Calculated properties

crystal  functional  remark  thermochemical threshold energy at 0 K [eV]
gas-phase dissociative ionization e⁻ + SnH3(NHtBu) → SnH3 + NHtBu⁺ (rearranged) + 2 e⁻  r²SCAN-D4//ωB97X-D3(BJ)  not checked against measurements  7.65